DFT results

formula & symmetry & method & remark & calculated band gap [eV] & experimental value \\
\hline
SbClF$_{10}$ & Pbcm, no. 57 & r2SCAN+rVV10 & - & 3.46 & - \\
SmRuAsO & P4/nmm, no. 129 & HSE06 & 4f levels left out & 0.00 & - \\
Ni3Pt2 & Pm & HSE06 & - & 0.00 & - \\
Ba$_5$Ca$_2$ & I4/mmm, no. 139 & r2SCAN & - & 0.00 & - \\
La$_2$GeSe & Pmmn, no. 59 & HSE06 & - & 0.00 & - \\
PdGa$_2$I$_8$ & C2/m, no. 12 & HSE06 & - & 1.90 & - \\
wurtzite cadmium selenide & - & GW (G0W0@r2SCAN) & - & 1.82 & band gap 1.7 eV (bulk) \\
SrAgBr$_2$Cl & P2$_1$/m, no. 11 & HSE06 & - & 3.55 & - \\
Cs$_2$TlP & Imm2, no. 44 & HSE06 & - & 0.88 & - \\
TlSmTe2 & R-3m & HSE06 & 4f levels left out & 0.92 & - \\
LiMnPaO$_5$ & C2/c, no. 15 & HSE06 & - & 3.29 & - \\
Rb3(O2)2F & Immm & HSE06 & - & 2.07 & - \\
Li2PaUO6 & R-3 & HSE06 & - & 3.83 & - \\
NiV$_2$O$_6$·4H$_2$O & C2/c, no. 15 & HSE06 & - & 3.99 & - \\
Ba$_2$SmNbO$_6$ (barium samarium niobate) & Fm-3m, no. 225 & HSE06 & 4f levels left out & 4.47 & - \\
TmOsB$_4$ & Pbam, no. 55 & r2SCAN & 4f levels left out & 0.00 & - \\